compound  space group  theory  result
cubic CaMgIr4  F-43m  r2SCAN  imaginary part of the interband dielectric function at 0.5 eV 58; imaginary part of the interband dielectric function at 0.75 eV 54; imaginary part of the interband dielectric function at 1 eV 44; imaginary part of the interband dielectric function at 1.25 eV 44; imaginary part of the interband dielectric function at 1.5 eV 49; imaginary part of the interband dielectric function at 2 eV 37
Sc2ZrN  Immm  r2SCAN  imaginary part of the interband dielectric function at 3 eV 6.1; imaginary part of the interband dielectric function at 5 eV 6.6
orthorhombic CaPdAs2  Cmcm  r2SCAN  imaginary part of the interband dielectric function at 0.5 eV 59; imaginary part of the interband dielectric function at 0.75 eV 43; imaginary part of the interband dielectric function at 1 eV 24; imaginary part of the interband dielectric function at 1.25 eV 15; imaginary part of the interband dielectric function at 1.5 eV 13; imaginary part of the interband dielectric function at 2 eV 9.0
tetragonal Sc5Pt2Sb  I4/mcm  r2SCAN  imaginary part of the interband dielectric function at 3 eV 13; imaginary part of the interband dielectric function at 5 eV 8.5